{"formula": "LiZnP", "sg": "F-43m", "case": "at 12 GPa", "xc": "PBEsol+D3(BJ)", "hole effective mass (harmonic mean over directions) [m0]": 0.223}